{"formula": "LuAG (Lu3Al5O12)", "xc": "DFT-HSE06", "calculated least direct gap [eV]": 6.65, "calculated band gap with spin-orbit coupling [eV]": 6.53, "lab value": "band gap = 7.0 eV (garnet), optical gap = 7.5 eV (garnet, Ce3+-activated phosphor host)"}
{"formula": "AuZn2Ga", "sg": "P21/m, No. 11", "xc": "DFT-r2SCAN", "quadrupole coupling size (Ga) [MHz]": 27.5, "highest NQR line (Ga) [MHz]": 15.1}
{"formula": "ScNiCuAl", "sg": "F-43m, No. 216", "xc": "DFT-r2SCAN", "absorption of a small sphere in water (400 to 700 nm) [μm²/μm³]": 23, "absorption of a small sphere in water (700 to 1350 nm) [μm²/μm³]": 5.8}
{"formula": "Ca8In", "sg": "I4/mmm, No. 139", "xc": "DFT-r2SCAN", "volume [Å³ per atom]": 38}
{"formula": "Nb4C2SbS", "sg": "P-6m2", "xc": "DFT-r2SCAN", "reflectance (450 nm) [%]": 47, "reflectance (550 nm) [%]": 57, "reflectance (633 nm) [%]": 62, "reflectance (650 nm) [%]": 64}
{"formula": "BaZn2F7", "sg": "Cmmm, No. 65", "xc": "DFT-r2SCAN", "mean Bader basin volume (Ba) [Å³]": 24.2, "mean Bader basin volume (Zn) [Å³]": 7.7, "mean Bader basin volume (F) [Å³]": 13.1}
{"formula": "C16H32O4", "sg": "P-1, No. 2", "xc": "r²SCAN+rVV10 shifted to the HSE06 gap", "refractive index at long wavelengths": 1.57, "electronic permittivity": 2.48, "refractive index at 589 nm": 1.59, "birefringence at long wavelengths": 0.056, "birefringence at 589 nm": 0.062, "Abbe number": 62}
{"formula": "SrRhAlSi2", "sg": "I-4m2, No. 119", "xc": "DFT-HSE06", "calculated band gap [eV]": 0.0}
{"formula": "Au3GaAl2", "sg": "P21/m, No. 11", "xc": "DFT-r2SCAN", "unscreened plasma energy of free electrons [eV]": 5.53, "least unscreened plasma energy over polarisations [eV]": 4.40, "lowest plasmon [eV]": 13.19, "plasmonic quality −ε1/ε2 at 633 nm": 0.16, "sunlight absorbed by an opaque piece [%]": 33, "daylight through a 10 nm film [%]": 16}
{"formula": "CaNi3(CO3)4", "sg": "R32", "xc": "r²SCAN+U", "Curie Weiss temperature [K]": 1.9}
{"formula": "CaMg6Zr", "sg": "P-6m2, No. 187", "xc": "DFT-r2SCAN", "quadrupole coupling size (Zr) [MHz]": 26.0, "highest NQR line (Zr) [MHz]": 7.81}
{"formula": "CoRhCuGe", "sg": "F-43m, No. 216", "xc": "DFT-r2SCAN", "largest spin moment within a sphere [μB]": 1.45}
{"formula": "Ca2CeN2", "sg": "R-3m, No. 166", "xc": "r²SCAN+rVV10", "site moments (Ce) [μB]": 0.52, "site moments (N) [μB]": -0.03}
{"formula": "C7H14F3O3STe2", "sg": "P-1", "xc": "r²SCAN+rVV10", "electrons per atom (filled shells, Te 5s)": 1.8, "band centre from the valence band top (filled shells, Te 5s) [eV]": -10.78, "electrons per atom (filled shells, Te 5p)": 3.6, "band centre from the valence band top (filled shells, Te 5p) [eV]": -2.60, "electrons per atom (filled shells, S 3p)": 1.4, "band centre from the valence band top (filled shells, S 3p) [eV]": -7.21}
{"formula": "Mn4Co8GeSi3", "sg": "R-3m, No. 166", "xc": "DFT-r2SCAN", "net magnetic moment [μB per atom]": 1.2}
{"formula": "Ra2CaOsO6", "sg": "Fm-3m", "xc": "DFT-r2SCAN", "colour CIELAB (L*)": 49, "colour CIELAB (a*)": -2, "colour CIELAB (b*)": -6, "colour CIELAB (C*)": 7}